crystal & symmetry & system & method & remark & work function [eV] \\
\hline
LaYZn2In2 & P-3m1 & (11-20) surface, 7.0 Å film & hybrid DFT (HSE06) & - & 3.83 \\
V-Co compound V₇Co₆ & - & (101̄1) surface slab, about 8 Å thick, with rhodium in place of the outermost cobalt & BEEF-vdW & doubtful: the cells may differ in a second way, such as a distortion that only some of them made, so their differences needn't come from the stated change & 4.39 \\